Calculated properties

gaseous ZrO(OH), name: hydroxooxozirconium by ωB97M-V without VV10//ωB97X-D3(BJ) (remark: not checked against measurements) -> α_iso (static, electronic) 15.0 Å3
gaseous SiF2(OSiH3), name: difluoro(siloxo)silicon by ωB97M-V without VV10//ωB97X-D3(BJ) (remark: not checked against measurements) -> α_iso (static, electronic) 8.24 Å3
gaseous CFClI2, name: chlorofluorodiiodomethane by ωB97M-V without VV10//ωB97X-D3(BJ) (remark: not checked against measurements) -> α_iso (static, electronic) 14.4 Å3
gaseous Ru(acac), name: (acetylacetonato)ruthenium by ωB97M-V without VV10//ωB97X-D3(BJ) (remark: not checked against measurements; a ground state's spin is unsure) -> α_iso (static, electronic) 16.8 Å3